Computed values

Task: estimate the ωB97M-V/SMD//B3LYP-D4 result for acid hydrolysis of the Ge–O bond in Ge(OH)<sub>3</sub>-OSiH<sub>3</sub> (a cluster model of SiGe oxide) with aqueous H<sub>3</sub>O⁺ (no extra explicit waters, [etchant] = 1 mol/L, by an associative mechanism) (remark: this method missed its lab check; the change with temperature is unreliable; with so few waters the barrier may be far off).
Answer: Gibbs free energy barrier at 80 °C (largest rise from the reactants or any preceding minimum) 58.9 kJ/mol, log10(k<sub>Eyring</sub>/s⁻¹) per bond at 80 °C with 1 mol/L etchant 4.2, Gibbs free energy barrier at 160 °C (largest rise from the reactants or any preceding minimum) 70.1 kJ/mol and log10(k<sub>Eyring</sub>/s⁻¹) per bond at 160 °C with 1 mol/L etchant 4.5

Q: What does LC-ωPBE-D3(BJ)/SMD//B3LYP-D4 with no outer waters give for the aqueous equilibrium [Mn(H2O)6]³⁺ + C2H4NO2⁻ ⇌ [Mn(C2H5NO2)(OH)(H2O)4]²⁺ + H2O (ligand, in any protonation state: glycinate) (remark: the same calculation in ωB97M-V/SMD missed its lab check; the method's mean absolute error on like measurements is 10.4 log units)?
A: The log10 of the stability constant at 25 °C is 30.8.

Q: What does HISS give for N on O's site next to a vacancy of O in β-Ga2O3 (C2/m) (on the O site with 4 Ga neighbours at a mean 2.01 Å and the O site with 3 Ga neighbours at a mean 1.87 Å, net spin 1 μB at charge 0 and 0 μB at charge -1, in a metastable form at charge 0) (remark: one charge is never the lowest (negative U); such values missed their lab check)?
A: The emission FWHM at 0 K for electron capture in charge state 0 is 0.56 eV.

Q: What does r²SCAN+rVV10 give for antipolar orthorhombic (Pbca) Hf0.5Zr0.5O2 with Ce on 12.5% of the cation sites (clamped to the polar phase's (111) plane at -2% biaxial strain, in its own lowest orientation, one quasi-random Hf14Zr14Ce4O64 cell) (remark: not checked against measurements)?
A: The shortest lattice parameter of the pseudocubic cell is 5.046 Å, the b<sub>pc</sub> (a<sub>pc</sub> ≤ b<sub>pc</sub> ≤ c<sub>pc</sub>) is 5.094 Å and the maximum pseudocubic lattice parameter is 5.235 Å.

Task: estimate the ωB97M-V//ωB97X-D3(BJ) result for the gas-phase dissociative ionization e⁻ + Sc(NMe2)3 → Sc(NMe2)2 + NMe2⁺ (rearranged) + 2 e⁻ (remark: not checked against measurements).
Answer: 0 K thermochemical threshold energy 9.52 eV

Q: What does DFT-HSE06 give for Cl on O's site next to Ge on Al's site in alpha-Al2O3 (R-3c) (charge -1, spin 1/2, about C1 symmetry)?
A: The N↑ − N↓ summed over all Al atoms is 0.09 electrons, the N↑ − N↓ summed over all Cl atoms is 0.06 electrons, the N↑ − N↓ summed over all Ge atoms is 0.54 electrons and the N↑ − N↓ summed over all O atoms is 0.31 electrons.

Task: estimate the optB88-vdW//rev-vdW-DF2 result for CH<sub>3</sub>OH(ads) → CH<sub>3</sub>(ads) + OH(ads) on Cp-precovered Ru(0001) (1.3 (Cp) per nm²) (A = 1.59 nm²) (remark: the same calculation in rev-vdW-DF2 missed its lab check on clean surfaces' barriers; a structure isn't fully relaxed; a lower path, on which other bonds change too, may exist).
Answer: activation barrier relative to the adsorbed reactant 1.48 eV, reverse E<sub>a</sub> relative to isolated adsorbed products 2.30 eV and transition-state energy relative to the gas-phase reactant 0.76 eV

Q: What does ωB97X-V give for the transition state of the gas-phase silylation MoF5 + SiHCl3 → Mo(SiCl3)F4 + HF (doublet path)?
A: The fragment spin population of reactant 1 is 1.04.

Task: estimate the DD-PBE0 on HSE06 geometries result for F on O's site next to Y on Hf's site in HfZrO4 (Pc) (polar orthorhombic phase, Hf and Zr in alternate (001) planes, charge +1, spin 1/2, on the O site with 2 Hf and 1 Zr at a mean 2.11 Å, about C1 symmetry, nucleus: Zr with 7 O at 2.09 to 2.26 Å, 2.12 Å from the atom with the most spin) (remark: a lower, rearranged state exists).
Answer: ∫(ρ↑ − ρ↓) dV over the atom's Voronoi cell -0.009 electrons

Q: What does DFT-r2SCAN give for hydrogen at an interstitial site (H<sub>i</sub>) in GaP (gallium monophosphide) (charge +1, C3v symmetry, atom: the defect's H, with 1 P and 1 Ga as neighbours)?
A: The P-H-Ga angle is 179 °.

Task: estimate the rev-vdW-DF2 result for CH<sub>3</sub>* on Co/Si-terminated CoSi(100) bearing 1.3 pre-adsorbed N,N′-diisopropylacetamidinate (iPr-amd) ligands per nm² (1.56 nm² cell, iPr-amd: N,N'-diisopropylacetamidinate).
Answer: sum of net atomic Bader charges over the adsorbate -0.67 e, change in work function due to adsorption -0.12 eV and largest harmonic frequency of the adsorbed species 3057 cm⁻¹

Q: What does r²SCAN+rVV10//rev-vdW-DF2 give for *CHCHCHC → *CCHCHC + *H over Rh(100) (remark: not checked against measurements)?
A: The reaction energy relative to isolated adsorbed species, without coadsorbate interactions is -0.52 eV.

Task: estimate the LAK on r²SCAN geometries result for an In atom (bonded to 5 O; 2.61 Å from the defect) at interstitial H (charge +1; as a hydroxyl; nearest metals Zn at 2.4 Å, In at 2.6 Å, In at 2.8 Å, In at 2.8 Å and In at 3.4 Å) in amorphous indium zinc oxide with an atomic In:Zn ratio of 2:1 (remark: such values missed their lab check, which had only other elements; a learned potential made the glass; includes a lasting rearrangement of the glass).
Answer: ¹¹⁵In NQCC (C_Q) 258 MHz

Q: What does r²SCAN + harmonic transition-state theory give for a regular Zr-O bond in the interfacial region of orthorhombic Hf<sub>0.5</sub>Zr<sub>0.5</sub>O<sub>2</sub>(100) on amorphous SiO<sub>2</sub> (0.6 Å into the orthorhombic Hf0.5Zr0.5O2 from interface 1, total charge 0, reaction: Zr-O + H2 → Zr-H + H-O) (remark: one path at one site in one model; only H's modes are counted, with one too many at the saddle; no tunnelling; not checked against measurements)?
A: The ratio of forward rate constants for H and D, k<sub>f</sub>(H)/k<sub>f</sub>(D), at 125 °C is 1.0, the ratio of forward rate constants for H and D, k<sub>f</sub>(H)/k<sub>f</sub>(D), at 400 °C is 1.2, the KIE (k<sub>H</sub>/k<sub>D</sub>) of the reverse reaction at 125 °C is 2.1 and the KIE (k<sub>H</sub>/k<sub>D</sub>) of the reverse reaction at 400 °C is 1.5.

Q: What does DFT-PBEsol give for the band of the antisymmetric Si-O stretch of OH bonded to Si (mixed with the bend of OH bonded to Si; one mode per cell) at the reacting site before the step O-H* + SiMe3Cl → O-SiMe3* + HCl on a-SiO<sub>2</sub> terminated by OH at an areal density of 4.1 nm⁻² (simulation cell of 1.5 nm²) (remark: not checked against measurements; one small patch, and a learned potential made the glass; rough, from few k-points)?
A: The absolute IR intensity A per cell (E ∥ surface, both directions summed) is 200 km/mol.

Q: What does r²SCAN with a full core hole give for an O atom (neighbours Ga at 1.81 Å (which has 4 O), In at 2.08 Å (6 O)) in a-InGaZnO (In:Ga:Zn = 2:1:1) (non-defective cell, melt-quench realization 8, spectrum broadened by 1 eV, photon energies calibrated using the experimental ZnO peak) (remark: such values missed their lab check; a learned potential made the glass)?
A: The O K-edge onset energy (σ = 0.25 Mb) is 531.37 eV, the centroid energy of the O K-edge absorption spectrum between 528 and 548 eV is 538.41 eV, the X-ray absorption peak energy E<sub>p</sub> (O K edge, 1st of 3 peaks) is 533.0 eV, the O K-edge XAS peak position (peak 2 of 3) is 537.4 eV and the O K-edge photoabsorption peak location (no. 3 of 3) is 546.2 eV.

Task: estimate the r²SCAN ΔSCF result for a gold-on-silicon substitution (AuSi) in zinc-blende SiGe (F-43m) (an ordered alloy, charge -1, atom: Ge with 3 Si at 2.35 to 2.42 Å and 1 Au at 2.46 Å, 2.5 Å from the defect) (remark: such values missed their lab check; the ground state's spin is unsure; one k-point can split like atoms by about 0.3 eV).
Answer: Ge 2p initial-state CLS vs. defect-free bulk -0.34 eV

Q: What does DFT (LDA) give for antipolar o-HfO<sub>2</sub> (Pbca) with 6.25% Gd cation substitution compensated by 1.56% vacancies on the O sublattice (film constrained in plane to the (001) net of the polar phase, biaxially strained by -3%, own lowest-energy orientation, alloy modeled by one Hf<sub>30</sub>Gd<sub>2</sub>O<sub>63</sub> SQS) (remark: not checked against measurements; 4f levels left out)?
A: The theoretical energy gap (counting any defect levels) is 3.8 eV.

Q: What does DFT-r2SCAN give for Re on Ta's site in amorphous TaC (mean over sites) (remark: not checked against measurements; a learned potential made the glass)?
A: The substitution energy relative to bulk Re and bulk Ta is 1.61 eV.

Task: estimate the HSE06-D3(BJ)//r²SCAN+rVV10 with a ωB97M-V cluster correction result for the reaction P(SiH3)3(g) + Cl* → P(SiH3)2* + SiH3Cl(g) (exchange with a surface group; the two bonds swap partners) at a surface Si atom on Cl-covered Si(001)-2×1 (2.36 nm² cell) (remark: not checked against measurements; includes a rearrangement after desorption).
Answer: energy of desorption of the volatile reaction product -0.21 eV

Q: What does DFT-HSE06 give for a Ga vacancy near the interface of amorphous Al2O3 on β-Ga2O3(-201) (2.3 Å into the β-Ga2O3 from interface 1) (remark: one site in one model; this method missed its lab check)?
A: The (-1/-2) charge-state transition level above the valence-band edge of β-Ga<sub>2</sub>O<sub>3</sub> is 1.91 eV and the (-2/-3) charge-state transition level above the valence-band edge of β-Ga<sub>2</sub>O<sub>3</sub> is 2.22 eV.

Q: What does DFT-r2SCAN give for a Zn atom (bonded to 4 O; 2.70 Å from the defect) at interstitial H (charge -1; as a hydroxyl; nearest metals Ga at 2.4 Å, Ga at 2.7 Å, Ga at 2.7 Å, Zn at 2.7 Å and Zn at 2.7 Å) in a-InGaZnO (In:Ga:Zn = 1:3:2) (remark: such values missed their lab check; a learned potential made the glass; metals trap two of the electrons, and in HSE06 such forms are almost never as stable as charge +1; includes a lasting rearrangement of the glass)?
A: The QCC C_Q for Zn-67 is 18.4 MHz and the asymmetry η<sub>Q</sub> of the quadrupole coupling tensor is 0.35.

Task: estimate the ωB97X-D3(BJ) result for the gas-phase oxidative addition Cu(hfac) + CH3CH2I → Cu(C2H5)(hfac)I (hfac: hexafluoroacetylacetonate) (remark: a species has a lower, rearranged form).
Answer: separation in the product of the carbon and iodine atoms whose bond was cleaved 2.89 Å, Mayer's bond order for the ruptured carbon-iodine bond in the reaction product 0.24, d(Cu–C) of the new bond in the product 1.98 Å, Mayer's bond order for the new copper-carbon bond in the reaction product 0.75, d(Cu–I) of the new bond in the product 2.40 Å and Mayer's bond order for the new copper-iodine bond in the reaction product 0.95

Q: What does optB86b-vdW on r²SCAN geometries give for antimony diffusion by exchange with a vacancy in OsAl (Pm-3m) (substituting for Os, as a complex with a vacant Os site) (remark: the same calculation in r2SCAN missed its lab check; an upper bound)?
A: The activation energy of diffusion at a fixed vacancy concentration is 2.75 eV.

Task: estimate the optB88-vdW//rev-vdW-DF2 result for the reaction RuO4* → RuO3* + O* on Ru/Si-terminated CsCl-type RuSi(110) precovered with 4.1 N(CH3)2 per nm² (0.97 nm² cell) (remark: the same calculation in rev-vdW-DF2 missed its lab check on clean surfaces' barriers; the surface itself rearranges; the layer rearranges into a higher form than its reference, and a lower one may exist; an adsorbed state may be short-lived; only an estimate, as no saddle converged).
Answer: activation barrier relative to the adsorbed reactant 1.45 eV

Q: What does DFT-HSE06 give for C on Si's site near the interface of nitrided SiO2 on the polar faces of 4H-SiC (0.9 Å into the amorphous SiO2 from interface 2, the C face, (000-1), of 4H-SiC against nitrided SiO2, at a site bonded to 1 C + 3 O, Fermi level at the VBM of 4H-SiC, against graphite and Si) (remark: one site in one model; includes a wider rearrangement of the stack; its depth differs with its charge; not checked against measurements)?
A: The E^f (q = -2) is 11.91 eV.

Q: What does DFT-PBEsol give for an adsorbed In_3 cluster on the clean (001) surface of C54-type TiSi<sub>2</sub> (lowest-energy isomer identified, without surface reaction) (remark: the same calculation in r2SCAN+rVV10 missed its lab check; rests on an intact structure that is metastable against reacting with the surface; the thin slab distorts; the surface is metastable, as it has a lower form)?
A: The E<sub>b</sub> = [n E<sub>adatom</sub>/slab − E<sub>cluster</sub>/slab − (n − 1) E<sub>slab</sub>]/n is 0.21 eV, the energy to remove one atom from the cluster as an isolated adatom is 0.14 eV and the cohesive energy per atom of the adsorbed cluster, including its bonding to the surface, vs. free atoms (positive = bound) is 2.84 eV.

Q: What does PBEsol on HSE06 geometries give for the magnesium-titanium pair (MgAl–TiAl) in AlN (aluminium nitride) (charge -1, spin 1/2, about Cs symmetry, nucleus: N with 3 Al at 1.87 Å and 1 Ti at 2.09 Å, 2.09 Å from the atom with the most spin)?
A: The isotropic hyperfine parameter A<sub>iso</sub> of ¹⁴N is -3.44 MHz, the dipolar hyperfine coupling T of ¹⁴N (A∥ = A<sub>iso</sub> + 2T) is 1.22 MHz, the C<sub>Q</sub>(¹⁴N) is 0.24 MHz and the ∫(ρ↑ − ρ↓) dV over the atom's Voronoi cell is 0.035 electrons.

Task: estimate the DFT-PBEsol result for monoclinic (P21/c) Hf0.5Zr0.5O2 with Ca on 3.12% of the cation sites and W on 3.12% of the cation sites (stress-free, one quasi-random Hf15Zr15CaWO64 cell) (remark: not checked against measurements).
Answer: E − E_Pca2_1 -50.3 meV per formula unit

Q: What does ωB97X-D3(BJ) give for the protonolysis of SiI(CH<sub>3</sub>)<sub>2</sub>(N(CH<sub>3</sub>)<sub>2</sub>) by HI in the gas phase, yielding SiI<sub>2</sub>(CH<sub>3</sub>)(N(CH<sub>3</sub>)<sub>2</sub>) and CH<sub>4</sub>?
A: The molar activation entropy from infinitely separated reactants along the singlet reaction path at 1 bar and 298 K is -151.5 J/(mol K) and the zero-point energy of the singlet transition state relative to the separated reactants is 10.0 kJ/mol.

Q: What does DFT-r2SCAN give for an In atom (bonded to 4 O; 3.88 Å from the defect) at interstitial H (charge -1; as H on metal; nearest metals Ga at 1.5 Å, In at 2.3 Å, Ga at 3.4 Å, Ga at 3.7 Å and Zn at 3.8 Å) in amorphous In-Ga-Zn oxide (In:Ga:Zn = 3:2:1) (remark: such values missed their lab check, which had only other elements; a learned potential made the glass; usually not the lowest form at this charge; includes a lasting rearrangement of the glass)?
A: The ¹¹⁵In NQCC (C_Q) is -137 MHz and the asymmetry η<sub>Q</sub> of the quadrupole coupling tensor is 0.33.

Task: estimate the DD-RSH-CAM result for a niobium-on-antimony substitution (NbSb) in orthorhombic diantimony trisulfide (at the 4c position, 5 × S at ⟨d⟩ = 2.70 Å).
Answer: nearest-neighbour Nb–S distance, charge state -2 2.39 Å, niobium displacement from the lattice site in the -2 charge state 0.20 Å, nearest-neighbour Nb–S distance, charge state -4 2.42 Å and niobium displacement from the lattice site in the -4 charge state 0.30 Å